DFT results

tetragonal BaZn3Sn (space group I4mm), (103) surface plane / r2SCAN meta-GGA / surface energy γ 0.64 J/m2